Computed values

MgZnSnO4 (Imma), +2.4% biaxial strain in the (001) plane by rigid-ion Morse (force field) → energy relative to the unstrained cell 1.842 meV/atom, mean in-plane stress, positive in tension 0.092 GPa
monoclinic gallium aluminum nitride Ga5AlN6 (Cm), +1.5% (100) biaxial strain by PET-MAD-S 1.6 (machine-learned potential) → energy relative to the unstrained cell 6.081 meV/atom, mean in-plane stress, positive in tension 5.719 GPa
GaAlO3 (R-3), +1.6% biaxial strain in the (0001) plane, other dimensions held by PET-MAD-S 1.6+D3(BJ) (machine-learned potential) → energy relative to the unstrained cell 8.416 meV/atom, mean in-plane stress, positive in tension 9.048 GPa
monoclinic scandium indium aluminum nitride ScIn3Al2N6 (Cm), [100], [010] shear strain component = +1.2% by DFT (PBEsol) → energy relative to the unstrained cell 0.351 meV/atom, shear stress 0.699 GPa
trigonal Mo4STe7 (P3m1), -2.4% (0001) biaxial strain by rev-vdW-DF2 (remark: doubtful) → energy relative to the unstrained cell 14.69 meV/atom
10H-ZnS (P63mc), +1.5% biaxial strain in the (10-10) plane by PET-OMat-S (machine-learned potential) → energy relative to the unstrained cell 3.585 meV/atom, mean in-plane stress, positive in tension 1.896 GPa
tetragonal Sr2AsF (P4/mmm), -3% biaxial strain in (001), no Poisson relaxation by SevenNet-l3i5 (machine-learned potential) → energy relative to the unstrained cell 18.19 meV/atom, mean in-plane stress, positive in tension -3.977 GPa
tetragonal CsBrF (I4/mmm), -1.5% (001) biaxial strain by DFT (PBE) → energy relative to the unstrained cell 1.829 meV/atom, mean in-plane stress, positive in tension -0.663 GPa
tetragonal SiGeO4 (I4_1md), +2% uniaxial deformation along [001] by DFT (PBEsol) → energy relative to the unstrained cell 5.183 meV/atom, uniaxial stress, positive in tension 9.475 GPa
orthorhombic HgBe3S2Se2 (Pmm2), -1% (010) biaxial strain by DFT (r2SCAN) → energy relative to the unstrained cell 1.991 meV/atom, mean in-plane stress, positive in tension -1.688 GPa
zinc telluride, +1% (001) biaxial strain by MACE-MPA-0 (machine-learned potential) → energy relative to the unstrained cell 1.006 meV/atom, mean in-plane stress, positive in tension 0.534 GPa
orthorhombic zirconium titanium silicide ZrTiSi4 (Pmmn), +2% (010) biaxial strain by SevenNet-0 (machine-learned potential) → energy relative to the unstrained cell 5.664 meV/atom, mean in-plane stress, positive in tension 2.894 GPa
tetragonal intermetallic Ba2Bi (I4/mmm), -1% (001) biaxial strain by PET-OMAD-S (machine-learned potential) → energy relative to the unstrained cell 1.078 meV/atom, mean in-plane stress, positive in tension -0.407 GPa
tetragonal calcium nickel phosphide Ca2Ni6P5 (I4/mmm), +3% uniaxial deformation along [001] by MACE-MPA-0 (machine-learned potential) → energy relative to the unstrained cell 4.750 meV/atom, uniaxial stress, positive in tension 3.333 GPa
Sr2AlNbO6 (P4/mmm), +1.5% uniaxial strain along [100] by DFT (PBEsol) → energy relative to the unstrained cell 2.393 meV/atom, uniaxial stress, positive in tension 4.330 GPa
orthorhombic barium zirconium titanium oxide Ba2ZrTiO6 (Pmm2), -1.5% (001) biaxial strain by rigid-ion Morse (force field) (remark: doubtful) → energy relative to the unstrained cell 7.108 meV/atom, mean in-plane stress, positive in tension -5.675 GPa
orthorhombic intermetallic Fe2PtNi (Pmm2), -1.5% biaxial strain in (010), no Poisson relaxation by EAM (force field) → energy relative to the unstrained cell 6.967 meV/atom, mean in-plane stress, positive in tension -6.628 GPa
rhombohedral GeSb2S4 (R3m), +1.5% uniaxial deformation along [11-20] by DFT-LDA → energy relative to the unstrained cell 1.121 meV/atom, uniaxial stress, positive in tension 1.134 GPa
Ga6Te3Se2S, two-dimensional structure, +2% in-plane biaxial strain by MACE-MPA-0 (machine-learned potential) → energy relative to the unstrained cell 4.881 meV/atom, mean in-plane stress, positive in tension 0.978 N/m
rhombohedral AsMn2SbO6 (R3m), +3% (0001) biaxial strain by PET-OMat-S (machine-learned potential) → energy relative to the unstrained cell 14.61 meV/atom, mean in-plane stress, positive in tension 5.432 GPa
Sn2SO, two-dimensional structure, -1% in-plane biaxial strain by DFT (PBEsol) → energy relative to the unstrained cell 1.287 meV/atom, mean in-plane stress, positive in tension -0.426 N/m
cubic Pb4C3Ge (P-43m), +1.5% uniaxial deformation along [110] by PET-MAD-S 1.6 (machine-learned potential) → energy relative to the unstrained cell 1.300 meV/atom, uniaxial stress, positive in tension 1.258 GPa
hexagonal InGaSeTe (P-6m2), +3.6% uniaxial deformation along [11-20] by PBE+D3 → energy relative to the unstrained cell 7.113 meV/atom, uniaxial stress, positive in tension 1.688 GPa
orthorhombic GaB2N3 (Imm2), +1.6% biaxial strain in (001), no Poisson relaxation by PET-OMAD-S (machine-learned potential) → energy relative to the unstrained cell 7.867 meV/atom, mean in-plane stress, positive in tension 10.31 GPa
ZrSnS2Se2 (C2), +3% uniaxial strain along [010], other dimensions held by PET-OMat-S (machine-learned potential) → energy relative to the unstrained cell 1.980 meV/atom, uniaxial stress, positive in tension 0.643 GPa
Mg3ZnO4 (C2/m), -3.6% biaxial strain in the (001) plane by rigid-ion Morse (force field) → energy relative to the unstrained cell 29.35 meV/atom, mean in-plane stress, positive in tension -14.80 GPa
tetragonal KAg2PS4 (I-42m), +3% (100) biaxial strain by PET-MAD-S 1.6 (machine-learned potential) → energy relative to the unstrained cell 5.488 meV/atom, mean in-plane stress, positive in tension 1.219 GPa
Pd2GeSi (Pmc21), +0.75% shear strain between [001] and [010] by SevenNet-0 (machine-learned potential) → energy relative to the unstrained cell 0.104 meV/atom, shear stress 0.288 GPa
triclinic CaGe2O5 (P-1), +1.5% uniaxial deformation along [010] by rigid-ion Morse (force field) (remark: doubtful) → energy relative to the unstrained cell 1.047 meV/atom, uniaxial stress, positive in tension 1.661 GPa
rhombohedral Sb3AsSe3 (R3m), +2.4% strain along [1-100], no Poisson relaxation by DFT-LDA → energy relative to the unstrained cell 1.345 meV/atom, uniaxial stress, positive in tension 0.676 GPa
tetragonal magnesium zinc oxide MgZnO2 (P-4m2), +1.5% (001) biaxial strain by PET-OMat-S (machine-learned potential) → energy relative to the unstrained cell 1.917 meV/atom, mean in-plane stress, positive in tension 1.658 GPa
Hf3Zr2N5 (R-3m), -2.25% biaxial strain in the (0001) plane, other dimensions held by MACE-MPA-0 (machine-learned potential) → energy relative to the unstrained cell 24.63 meV/atom, mean in-plane stress, positive in tension -15.72 GPa